First-principles data

| formula | symmetry | method | result | experimental value |
|---|---|---|---|---|
| Al2 Ta3 | P4/mbm, #127 | DFT-r2SCAN | density 11.83 g/cm³; cohesive energy 6.49 eV/atom; states at Fermi level 0.276 per eV per atom | - |
| Cl3 Mo1 | P6₃/mcm, #193 | r²SCAN+rVV10 | density 3.26 g/cm³; cohesive energy 3.65 eV/atom | Cl3 Mo1 (monoclinic): density 3.74 g/cm³ (298 K) |
| Ag5 Li7 Se6 | P-4m2, #115 | DFT-r2SCAN | density 5.05 g/cm³; energy above competing phases 17 meV/atom; cohesive energy 3.13 eV/atom | - |
| BiMnVO5 | P-1 | r²SCAN+U | density 5.80 g/cm³; energy above competing phases -35 meV/atom | - |
| Cl6 Co2 Mg1 | Pnnm, #58 | r²SCAN+U+rVV10 | density 3.22 g/cm³; energy above competing phases 36 meV/atom | - |
| Gd3 Ni2 | Cmcm, #63 | DFT-PBE | density 8.03 g/cm³; energy above competing phases 86 meV/atom; cohesive energy 4.36 eV/atom; states at Fermi level 0.93 per eV per atom | - |
| Be2 Eu3 Si4 | P-62m, #189 | DFT-r2SCAN | density 5.41 g/cm³; energy above competing phases -56 meV/atom; cohesive energy 4.21 eV/atom; states at Fermi level 0.61 per eV per atom | - |
| layered LiCoO₂ | - | DFT-r2SCAN | density 5.12 g/cm³; energy above competing phases -56 meV/atom; cohesive energy 4.75 eV/atom | density 5.05 g/cm³ (layered rhombohedral) |